Computed values

When a neutral vacancy on the Se sublattice (V_Se) in ordered Sr₀.₅Ca₀.₅S₀.₅Se₀.₅ (space group R3m, rhombohedral) (28-atom supercell, elemental reference states) is calculated with mBEEF (remark: doubtful: it includes the strain energy of another functional's geometry), the energy of formation is 4.93 eV.